Computed values

Formula  Case  Functional  Remark  ε(-1/-2) − E_VBM, a-In2O3 [eV]  Thermodynamic transition level (-1/-2), energy below the conduction band minimum of amorphous In2O3 [eV]  ε(-1/-2) − E_VBM, a-HfO2 [eV]  Thermodynamic transition level (-1/-2), energy below the conduction band minimum of amorphous HfO2 [eV]
oxygen interstitial close to the amorphous HfO2/amorphous In2O3 interface  charge-dependent bonding (+2: 2 In + 1 O, -2: 3 In), 5.0 Å within a-In2O3 from interface 2  HSE06  one site in one model; a metastable level; the glass itself may hold the carrier; includes a wider rearrangement of the stack; not converged with the cell's size; this method missed its lab check  1.55  0.49  1.63  3.93